compound  system  method  remark  energy relative to AbC AcB stacking [meV per unit cell]  interlayer spacing between the facing atomic planes [Å]
antiparallel CdI₂ bilayer at the midpoint of the sliding path from AbC AcB to AbC BaC  sites lettered from the bottom, anions in capitals  optB86b-vdW  not checked against measurements; sensitive to the choice of valence shells  17.71  3.550
a bilayer of SnSSe (S-Sn-Se from the bottom) on SnSe2 in AbC CbA stacking  sites lettered from the bottom, anions in capitals, strained to a common lattice  optB86b-vdW  not checked against measurements; sensitive to the choice of valence shells  96.61  3.741